DFT results

When SnBiAs₃S₇ (Cm, #8) is calculated with r²SCAN (remark: doubtful: it includes the strain energy of another functional's geometry), the mixing enthalpy with respect to Cm SnBi₄S₇ and Cm SnAs₄S₇ is 14.57 meV per atom.
We ran LC-ωPBE on SnBi₂As₂S₇ (Cm, #8) (remark: doubtful: it includes the strain energy of another functional's geometry) and found that its mixing enthalpy with respect to Cm SnBi₄S₇ and Cm SnAs₄S₇ is 196.8 meV per atom.